Computed values

TiZn2Al (space group #123) was studied in PET-OMAD-S (machine-learned potential), where its cell volume per atom equals 14.6 Å^3/atom.